| formula | symmetry | method | electrons per atom (filled shells, Fe 3d) | band centre from the Fermi level (filled shells, Fe 3d) [eV] | electrons per atom (filled shells, Ni 3d) | band centre from the Fermi level (filled shells, Ni 3d) [eV] | electrons per atom (filled shells, Pt 5d) | band centre from the Fermi level (filled shells, Pt 5d) [eV] |
|---|---|---|---|---|---|---|---|---|
| FeNiPt3 intermetallic | C2/c, #15 | r2SCAN | 6.4 | -3.80 | 8.7 | -2.09 | 9.0 | -3.68 |